{"compound": "the gas-phase dissociation WCl4(NH2)⁻ → WCl4⁻ + NH2", "method": "ωB97M-V//ωB97X-D3(BJ)", "remark": "not checked against measurements", "0 K dissociation energy [eV]": 3.87}
{"compound": "α-cristobalite SiO2(101) surface with 4.9 single silanols/nm²", "system": "etch step (*NH)(*O)2SiF + HF(g) + NH3(g) → (*NH)(*O)SiF2 + *OH + NH3(g) (HF breaking the Si-O back bond, with NH3 as the proton's relay; NH in place of one of the site's O neighbours), 1.63 nm² cell", "method": "rev-vdW-DF2//r²SCAN+rVV10", "remark": "r2SCAN+rVV10 missed its lab check on barriers; a barrierless path may exist; a lower adsorbed state, with the proton already passed, may exist; the saddle may be that of another motion", "activation energy E_a with respect to the adsorbed reactant state [eV]": 1.19}
{"compound": "a-InGaZnO (In:Ga:Zn = 1:1:4)", "system": "In atom (bonded to 6 O; 4.00 Å from the defect) at an O vacancy (charge +2; the missing O was bonded to 1 In and 3 Zn; nearest metals Zn at 1.9 Å, Zn at 2.1 Å, In at 2.2 Å, Zn at 2.5 Å and Zn at 3.6 Å)", "method": "r2SCAN", "remark": "not checked against measurements; a learned potential made the glass; without the cell's charged background, about 0.2 eV higher per unit of positive charge; with the core hole its sign may differ", "initial-state In 1s binding energy relative to the average for indium in the defect-free film [eV]": 0.47, "initial-state In 1s core-level shift (CLS) from the same atom's binding energy in the pristine structure [eV]": 0.15}
{"compound": "alpha-Al2O3", "system": "silicon at an interstitial site (Si(i)), in the lowest form on its migration path", "method": "PBEsol", "remark": "not checked against measurements", "lowest principal elastic dipole moment at charge 0 (positive sign: defect expands the lattice) [eV]": 37.6, "second-largest principal component of the elastic dipole tensor for charge state 0 (positive if the defect expands the lattice) [eV]": 37.6, "P_1 in the 0 charge state (elastic dipole principal values ordered P_1 ≥ P_2 ≥ P_3, positive for dilatation of the crystal) [eV]": 50.4}
{"compound": "gas-phase reaction Hf(NEtMe)4 + H2O → Hf(NEtMe)3(OH) + HNEtMe", "method": "ωB97M(2)//PBE0-D3(BJ)", "remark": "not checked against measurements", "ΔH(298 K) of reaction [kJ/mol]": -62.5}
{"compound": "ruthenium at the Σ9 (221)[1-10] symmetric tilt grain boundary in fcc copper", "system": "substituting for Cu 0.5 Å from the boundary plane, one solute atom per 0.77 nm²", "method": "r2SCAN", "remark": "this method missed its lab check", "energy change on moving the solute from a substitutional site in bulk Cu to the segregation site [eV]": 0.29}
{"compound": "gas-phase reaction HfCp(NMe2)3 + HF → HfCpF(NMe2)2 + HNMe2", "method": "r²SCAN-D4//PBE0-D3(BJ)", "remark": "not checked against measurements; the reactants first form a complex; the barrier from the reactants' complex may be much higher", "ΔH‡ (298 K), one step, relative to separated reactants [kJ/mol]": -58.8}
{"compound": "diamond (C)", "system": "substitutional aluminum dopant (AlC), charge 0, spin 1/2, about C3v symmetry, nucleus: C with 4 C at 1.54 Å, 2.73 Å from the atom with the most spin, mean of 3 alike", "method": "HSE06", "principal ¹³C hyperfine coupling constant of smallest magnitude [MHz]": -2.49, "¹³C hyperfine principal value A_2 (intermediate in magnitude) [MHz]": -3.97, "largest-magnitude principal value of the ¹³C hyperfine tensor [MHz]": -4.32, "core spin-polarisation contribution to the ¹³C Fermi contact term [MHz]": 0.01}
{"compound": "the reaction Al(CH3)2* → Al(CH3)* + CH3* on Ru(10-11)", "method": "RPBE//rev-vdW-DF2", "reaction barrier measured from the adsorbed reactant [eV]": 0.03}
{"compound": "monoclinic HfO2", "space_group": "P2_1/c", "system": "fluorine–hydrogen defect pair (F(O)–H(i)), charge -1, spin 1/2, on the O site with 3 Hf at a mean 2.08 Å, about C1 symmetry", "method": "PBEsol on HSE06 geometries", "remark": "this charge is never the stable one", "net spin magnetization summed over all F sites [electrons]": 0.01, "net spin magnetization summed over all H sites [electrons]": 0.00, "net spin magnetization summed over all Hf sites [electrons]": 0.63, "net spin magnetization summed over all O sites [electrons]": 0.36}
{"compound": "gas-phase dissociative electron attachment e⁻ + PCl2(OSiMe3) → PCl(OSiMe3) + Cl⁻", "method": "r²SCAN-D4//ωB97X-D3(BJ)", "remark": "not checked against measurements", "thermochemical threshold E_th(0 K) [eV]": -0.08}
{"compound": "zinc-blende SiC", "system": "boron incorporated on the carbon sublattice (BC), 3C polytype, charge 0, spin 1/2, about C1 symmetry, nucleus: Si with 3 C at 1.89 to 1.90 Å and 1 B at 1.92 Å, 1.92 Å from the atom with the most spin", "method": "r²SCAN on HSE06 geometries", "spin density integrated over the atom's Voronoi cell [electrons]": 0.001}
{"compound": "the gas-phase dissociation MoO(acac)2 → MoO(acac) + acac", "system": "acac: acetylacetonato", "method": "B2GP-PLYP-D3(BJ)//ωB97X-D3(BJ)", "remark": "not checked against measurements; a ground state's spin is unsure", "BDE(0 K) [eV]": 4.51}
{"compound": "Sn-substituted Pca2₁ ZrO2, 18.8% of cation sites", "system": "stress-free, one quasi-random Zr26Sn6O64 cell", "method": "r²SCAN+rVV10", "average QTAIM atomic charge of Sn [e]": 2.59, "average QTAIM atomic charge of Zr [e]": 2.69, "average QTAIM atomic charge of O [e]": -1.34}
{"compound": "isolated neutral Al–W atom pair", "system": "lowest electronic state found, classical scattering by the repulsive part of the potential, by centre-of-mass energy", "method": "scalar-relativistic r²SCAN", "remark": "not checked against measurements", "momentum transfer cross-section σ_mt at a collision energy of 100 eV [Å²]": 3.89, "momentum transfer cross-section σ_mt at a collision energy of 300 eV [Å²]": 2.36, "momentum transfer cross-section σ_mt at a collision energy of 1000 eV [Å²]": 1.20, "momentum transfer cross-section σ_mt at a collision energy of 3000 eV [Å²]": 0.609}
{"compound": "gaseous Nb(SH)", "system": "name: (sulfanyl)niobium", "method": "binary-encounter-Bethe (BEB) theory on Hartree-Fock orbitals with an ωB97M-V threshold", "remark": "not checked against measurements; Hartree-Fock's electronic state may differ from DFT's", "total electron impact ionisation cross-section at 50 eV [Å²]": 10.6, "total electron impact ionisation cross-section at 70 eV [Å²]": 10.4, "total electron impact ionisation cross-section at 100 eV [Å²]": 9.68, "total electron impact ionisation cross-section at 200 eV [Å²]": 7.23, "total electron impact ionisation cross-section at 500 eV [Å²]": 4.07, "total electron impact ionisation cross-section at 1000 eV [Å²]": 2.43}
{"compound": "freestanding (001)-oriented Hf0.5Zr0.5O2 thin film 6 cation layers thick, cut from the ferroelectric orthorhombic Pca2_1 phase", "system": "polar axis c, Hf and Zr in alternate planes, 1×2 cell, with 2 × (OH⁻ added on the positive face and H⁺ added on the negative face), doped with 2 Y for Hf and 1 O vacancy per 53 Å² cell, dopants in the outermost cation layer at the polarization's positive face", "method": "PBEsol on r²SCAN+rVV10 geometries", "remark": "not checked against measurements; includes a lasting rearrangement of the host; sensitive to the arrangement of H", "Δ[E_vac(+P face) − E_vac(−P face)] on doping [eV]": 0.09}
{"compound": "β-Si3N4", "system": "germanium incorporated on the nitrogen sublattice (GeN), charge 0, spin 1/2, on the N site with 3 Si at a mean 1.73 Å, about C3h symmetry, nucleus: N with 3 Si at 1.76 Å, 2.84 Å from the atom with the most spin, mean of 2 alike", "method": "HSE06", "remark": "this charge is never the stable one", "atomic p spin population ρ_p (PAW sphere) [electrons]": 0.058}
{"compound": "Cu3Al", "space_group": "Pmmn", "system": "0.2 at.% excess Al, with the a axis shorter than b", "method": "RPBE + dilute-defect thermodynamics", "remark": "the same calculation in r2SCAN missed its lab check on diffusion in compounds; a lower path may exist", "total effective activation energy Q_c for diffusion parallel to the c axis by the Al antisite/vacancy defect pair at 300 °C, sum of formation and migration terms [eV]": 1.58, "total effective activation energy Q_c for diffusion parallel to the c axis by the Cu antisite/vacancy defect pair at 300 °C, sum of formation and migration terms [eV]": 2.77, "Q_2V,eff (∥ c, 300 °C), E_f,2V + E_m,2V [eV]": 3.03}
{"compound": "rutile-type TiO2 with 1 substitutional Mg on the Ti sublattice and 1 vacancy on the O sublattice per 8-formula-unit cell", "system": "lowest arrangement found, (101) film clamped to the lattice of SnO2, space group P1", "method": "PBEsol", "remark": "not checked against measurements; for one orientation of the dopants", "calculated band gap [eV]": 2.3}
{"compound": "SiO2/4H-SiC stack with (0001) and (000-1) interfaces", "system": "C atom (bonded to 1 C at 1.47 Å and 3 Si at 1.83 to 1.92 Å; bonded to the added C; 3.4 Å into the 4H-SiC from the interface at the C face (000-1) of 4H-SiC) at interstitial C (charge -1; spin moment 1 μB; 2.2 Å into the 4H-SiC from the interface at the C face (000-1) of 4H-SiC) in a stack", "method": "HSE06", "remark": "one small model of the interface", "ground-state IAO charge of C [e]": -0.80}
{"compound": "IrCl(CO)3 adsorbed on Si-terminated IrSi(011) (axes b < a < c)", "method": "r²SCAN+rVV10//rev-vdW-DF2", "remark": "the same calculation in rev-vdW-DF2 missed its lab check on binding energies; some starts fell apart, so it may be short-lived", "free energy of adsorption with harmonic vibrational contributions at 200 °C and 10 Pa [eV]": -2.03, "free energy of adsorption with harmonic vibrational contributions at 300 °C and 10 Pa [eV]": -1.74, "free energy of adsorption with harmonic vibrational contributions at 400 °C and 10 Pa [eV]": -1.46}
{"compound": "MgO", "space_group": "Fm-3m", "system": "manganese at an interstitial site (Mn(i))", "method": "HSE06", "d_NN(Mn–O) at q = +3 [angstrom]": 1.85, "d_NN(Mn–O) at q = +2 [angstrom]": 1.82, "d_NN(Mn–O) at q = +1 [angstrom]": 1.83, "d_NN(Mn–O) at q = 0 [angstrom]": 1.83}
{"compound": "reaction of adsorbed Ti(NH3)I to give adsorbed Ti(NH2)(HI) on a slab of TiN(100) terminated by N/Ti", "method": "r²SCAN+rVV10//rev-vdW-DF2", "remark": "the same calculation in rev-vdW-DF2 missed its lab check; the barrier may be too low, as DFT didn't follow the whole path", "reaction barrier measured from the adsorbed reactant [eV]": 2.56}
{"compound": "ALD surface step TiH(CH3)Cl2* + H* → Ti(CH3)Cl2* + H2* on the Al-terminated γ-TiAl(110) slab", "method": "RPBE//rev-vdW-DF2", "remark": "the saddle is only one stage's, and another may be higher; DFT didn't follow the whole path", "E_TS − E_IS, with the reactants adsorbed separately as the initial state [eV]": 1.45}
{"compound": "ZrOsSi", "space_group": "Pnma", "system": "r2SCAN structure, axes b < a < c", "method": "r²SCAN + Boltzmann transport with a constant mean free path", "remark": "not checked against measurements; it has a gap, or nearly one, in some functional, so may be no metal", "three-axis average of the transverse orbital MR at a field-mean free path product of 100 T nm [%]": 2.7, "three-axis average of the transverse orbital MR at a field-mean free path product of 1000 T nm [%]": 120, "ordinary (orbital) longitudinal magnetoresistance averaged over three axes at a field–mean-free-path product of 100 T nm [%]": 0.41, "ordinary (orbital) longitudinal magnetoresistance averaged over three axes at a field–mean-free-path product of 1000 T nm [%]": 6.7}
{"compound": "polar orthorhombic (Pca21) Hf0.5Zr0.5O2", "system": "(001) film at -1% biaxial strain, one quasi-random Hf16Zr16O64 cell, uniform polarization reversal with the polar and spacer layers swapping roles", "method": "r2SCAN", "remark": "the same calculation in r2SCAN+rVV10 missed its lab check; real films switch at far lower fields", "E_c,int from the path's maximum slope, forward direction [MV/cm]": 15.2, "E_c,int from the path's maximum slope, backward direction [MV/cm]": 15.2}
{"compound": "gaseous P(NEtMe)3", "method": "PBE0-D3(BJ)", "permanent dipole moment [D]": 1.12, "E_HOMO [eV]": -5.63, "calculated HOMO/LUMO gap, ΔE_H-L [eV]": 5.41, "ZPE correction to the electronic energy [kJ/mol]": 879.4, "entropy at 298 K and standard pressure [J/(mol K)]": 563, "harmonic wavenumber of the strongest infrared band [cm^-1]": 1022}
{"compound": "the gas-phase reaction Fe(CO)4(thf) → Fe(CO)3(thf) + CO", "system": "thf: tetrahydrofuran", "method": "CCSD(T)//PBE0-D3(BJ)", "remark": "a ground state's spin is unsure; a large T1 diagnostic; the program warned about an electronic state", "bond dissociation energy at 298 K (as an enthalpy) [kJ/mol]": 128.1}
{"compound": "YAl3N4", "space_group": "Cm", "system": "silicon at an interstitial site (Si(i)), an ordered alloy", "method": "HSE06", "remark": "this charge state isn't settled", "d_NN(Si–N) at q = -1 [angstrom]": 1.76, "d_NN(Si–N) at q = -2 [angstrom]": 1.72}
{"compound": "the gas-phase dissociative ionization e⁻ + Ni(CO)3(PMe3) → Ni(CO)3 + PMe3⁺ + 2 e⁻", "method": "ωB97M-V//ωB97X-D3(BJ)", "remark": "not checked against measurements", "thermochemical threshold E_th(0 K) [eV]": 9.10}
{"compound": "InGaZnO4", "space_group": "P2/m", "system": "interstitial Ga, with its cations ordered, net spin 0 μB at charge +3 and 1 μB at charge +2, in a metastable form at charge +3", "method": "DD-r²SCAN", "remark": "the same atoms are lower as another defect; one charge is never the lowest (negative U)", "ΔQ (+3/+2) [amu^½ Å]": 2.59, "largest shift in atomic position between the relaxed +3 and +2 charge states [angstrom]": 0.21}